Task: estimate the SG4 result for Pt₆AgSb (Fm3̄m).
Answer: bulk elastic modulus 238 GPa

Q: What does PET-OMat-S (machine-learned potential) give for RhNi₇ (Fm3̄m)?
A: The bulk elastic modulus is 200 GPa.

Q: What does HSE06 give for AuInSe₄ (C2/m) (remark: doubtful: it relaxed to a cell whose proportions differ from the given one's by over 8%)?
A: The bulk elastic modulus is 29 GPa.

Q: What does PBEsol give for Ca₂Co₃Cu (R3̄m)?
A: The bulk elastic modulus is 95 GPa.